Calculated properties

When Ba3In2O6 (space group I4/mmm) (+1.5% [110]/[001] shear strain) is calculated with hybrid DFT (HSE06), the mean nearest-neighbour (NN) spacing is 2.245 angstrom, the shortest center-to-vertex distance in the Ba coordination polyhedron is 2.557 angstrom and the longest center-to-vertex distance in the Ba coordination polyhedron is 2.786 angstrom.

When SrMgS2O8 (space group R-3) ((0001) in-plane biaxial strain of +3%, no out-of-plane cell relaxation) is calculated with hybrid DFT (HSE06), the mean nearest-neighbour (NN) spacing is 1.646 angstrom, the shortest center-to-vertex distance in the O coordination polyhedron is 1.474 angstrom and the longest center-to-vertex distance in the O coordination polyhedron is 1.481 angstrom.

We ran DFT (r2SCAN) on ZrPt2Cu (space group I4/mmm) (at the lattice parameters of TiPt2Cu) and found that its mean nearest-neighbour (NN) spacing is 2.696 angstrom and its avg. NN distance at the Zr site (12 neighbors) is 2.722 angstrom.

We ran DFT (r2SCAN) on KLiO (space group Cmce) (+0.75% shear strain between [100] and [010]) and found that its mean nearest-neighbour (NN) spacing is 2.173 angstrom, its shortest center-to-vertex distance in the K coordination polyhedron is 2.801 angstrom and its longest center-to-vertex distance in the K coordination polyhedron is 3.436 angstrom.

We ran DFT (r2SCAN) on Mg4RhCu (space group I422) (+2.25% [110]/[001] shear strain) and found that its mean nearest-neighbour (NN) spacing is 2.674 angstrom, its shortest center-to-vertex distance in the Mg coordination polyhedron is 2.667 angstrom and its longest center-to-vertex distance in the Mg coordination polyhedron is 3.532 angstrom.

We ran DFT (r2SCAN) on FrNiH (space group Cmcm) (at the lattice parameters of FrPdH) and found that its mean nearest-neighbour (NN) spacing is 2.150 angstrom and its avg. NN distance at the Ni site (2 neighbors) is 1.601 angstrom.

We ran DFT (r2SCAN) on V2Mn3 (space group I4/mmm) (at the lattice parameters of V2Ru3) (remark: doubtful) and found that its mean nearest-neighbour (NN) spacing is 2.539 angstrom and its average distance from the Mn site to the atoms in its nearest-neighbour shell is 2.672 angstrom.

We ran hybrid DFT (HSE06) on LiSrCuF6 (space group P312) (+2.25% [1-100] uniaxial strain, lateral dimensions fixed) and found that its mean nearest-neighbour (NN) spacing is 1.967 angstrom, its shortest center-to-vertex distance in the F coordination polyhedron is 1.887 angstrom and its longest center-to-vertex distance in the F coordination polyhedron is 2.064 angstrom.

When Sc4SSe3Te2 (space group R3m) (at the lattice parameters of In4SSe3Te2) is calculated with r2SCAN+D3(BJ), the mean nearest-neighbour (NN) spacing is 2.712 angstrom and the average distance from the Sc site to the atoms in its nearest-neighbour shell is 2.730 angstrom.

We ran hybrid DFT (HSE06) on α-AgGaO2 (+2% [11-20] uniaxial strain, lateral dimensions fixed) and found that its mean nearest-neighbour (NN) spacing is 2.019 angstrom, its shortest center-to-vertex distance in the Ag coordination polyhedron is 2.102 angstrom and its longest center-to-vertex distance in the Ag coordination polyhedron is 2.102 angstrom.

When BaPd2Sn (space group R-3m) (at the lattice parameters of BaRh2Sn) is calculated with DFT (r2SCAN), the mean nearest-neighbour (NN) spacing is 2.840 angstrom and the avg. NN distance at the Pd site (6 neighbors) is 2.757 angstrom.

We ran DFT (r2SCAN) on NbTaV (space group Imma) (+4.5% [100]/[001] shear strain) and found that its mean nearest-neighbour (NN) spacing is 2.701 angstrom, its shortest center-to-vertex distance in the Nb coordination polyhedron is 2.975 angstrom and its longest center-to-vertex distance in the Nb coordination polyhedron is 3.263 angstrom.